Calculated properties

W diffusion along the fcc Ir Σ3[11̄0](111) STGB was studied in r2SCAN (remark: this method missed its lab check), where its substitutional W energy relative to the most stable W site there equals 0.00 eV and its energy of the W_Ir–V_Ir pair relative to the most stable W state there equals 1.15 eV.

bulk diffusion of W in Cu was studied in r2SCAN (remark: this method missed its lab check), where its substitutional W energy relative to the most stable W site there equals 0.00 eV and its energy of the W_Cu–V_Cu pair relative to the most stable W state there equals 1.12 eV.

Within PBEsol, W diffusion along the (21-31) twin boundary in hcp Ru (remark: the same calculation in r2SCAN missed its lab check) is found to have a substitutional W energy relative to the most stable W site there of 0.00 eV, an energy of the W_Ru–V_Ru pair relative to the most stable W state there of 1.45 eV and an interstitial or interstitialcy W defect energy, with the most stable W state there as zero of 1.70 eV.